Computed values

4H polytype of SiC containing 10^20 Al dopant atoms/cm³ after growth at 2100 °C with anion share 1; HSE06 with charged-cell correction; acceptor level measured from the valence-band edge 0.213 eV
Cu₂O grown at 1100 °C (anion share 1) with Li at a doping level of 10^18.5 cm⁻³; VASP (PBEsol); acceptor level measured from the valence-band edge 0.145 eV
GaN grown at 1000 °C (anion share 1) with Mg at a doping level of 10^16.8 cm⁻³; VASP (PBEsol with hybrid band edges); acceptor level measured from the valence-band edge 0.529 eV
CuGaSe2, doped with 10^16 cm⁻³ P, grown at 950 °C with anion share 0.5 and copper share 1; our DFT code (r²SCAN); acceptor level measured from the valence-band edge 0.0408 eV; supersaturation in energy terms -0.713 eV
GeO2, doped with 10^15.3 cm⁻³ Al, grown at 1250 °C with anion share 1 and 10^0 bar of hydrogen, annealed at 900 °C; VASP (PBEsol) (remark: hydrogen from H2 or its compound with the anion, whichever gives it the lower chemical potential); acceptor level measured from the valence-band edge 0.112 eV
CuScO2, doped with 10^20.4 cm⁻³ Ca, grown at 1100 °C with anion share 1 and copper share 0.5 and 10^0 bar of hydrogen, annealed at 400 °C; HSE06 with PBEsol spin-orbit and vibrational shifts (remark: hydrogen from H2 or its compound with the anion, whichever gives it the lower chemical potential); acceptor level measured from the valence-band edge 0.256 eV
WSe₂ grown at 1100 °C (anion share 0.6) with Nb at a doping level of 10^20.54 cm⁻³; HSE06 with PBEsol spin-orbit shift; acceptor level measured from the valence-band edge 0.139 eV
ZnO grown at 900 °C (anion share 1) with Ag at a doping level of 10^17 cm⁻³; VASP (PBEsol with hybrid band edges); acceptor level measured from the valence-band edge 1.80 eV
CuI, doped with 10^18.5 cm⁻³ Li, grown at 291 °C with anion share 1; HSE (33% exact exchange) with PBEsol spin-orbit shift; acceptor level measured from the valence-band edge 0.150 eV
CdTe grown at 1000 °C (anion share 0.98) with Li at a doping level of 10^20.7 cm⁻³; HSE (33% exact exchange) with PBEsol spin-orbit shift; acceptor level measured from the valence-band edge 0.0498 eV